Computed values

Re2Al [I4/mmm] / r²SCAN + defect scattering theory (remark: not checked against measurements) / off-stoichiometry residual resistivity coefficient per at.% Re excess, for Re atoms occupying Al sites at low defect concentration: 22.2 uOhm cm / off-stoichiometry residual resistivity coefficient per at.% Al excess, for Al atoms occupying Re sites at low defect concentration: 35.2 uOhm cm